| formula | symmetry | case | method | remark | result |
|---|---|---|---|---|---|
| hexagonal GaN | - | pair made of a scandium-for-gallium substitution and a nitrogen self-interstitial, spin magnetic moments of 2 and 1 μB in charge states +1 and 0, respectively | hybrid DFT (HSE06) | from an extrapolated curve; such barriers missed their lab check, and real ones can be far lower | ΔE_b for electron capture, q = +1 (classical, from potential energy curves along the configuration coordinate) 0.06 eV; classical hole-capture energy barrier from the crossing of the configuration-coordinate curves, initial charge 0 0.06 eV |
| bare (0001)-oriented β-Si3N4 surface | - | N atom (in C8H19N2Si; bonded to C and Si, and to Si of the surface; N-C 1.53 Å, N-Si 1.84 Å, N-surface Si 1.77 Å) of reacted SiH2(NHtBu)2 (split into C8H19N2Si (on N and Si), H (on Si) and 2 × H (on N)), adsorbate coverage of 0.67 per nm² | HSE06 ΔSCF on r2SCAN+rVV10 geometries | not checked against measurements; the surface is metastable, as it has a lower form; other products may be lower | core-level N 1s binding-energy shift (relative to N bonded to H, C and Si in gaseous SiH2(NHtBu)2) -0.20 eV |
| magnesium cadmium telluride (Mg3CdTe4) | #215 | tin-for-tellurium substitution, ordered compound, μ_i set to the pure elements | r2SCAN+rVV10 with HSE06 band edges | not checked against measurements | defect formation enthalpy with the Fermi energy at midgap 3.63 eV; lowest-formation-energy charge state at midgap 0.00 e |
| H_i in low-density a-InGaZnO4 (ρ = 5.53 g/cm³) | - | sample #4 (168 atoms), Fermi level at the CBM, relative to ½H2 | DFT (r2SCAN) | a learned potential made the glass; the activation energy is too high, to judge by measurements; corrected for the glass's own relaxation | formation energy of the most stable site plus percolation barrier for migration, charge +1 0.10 eV |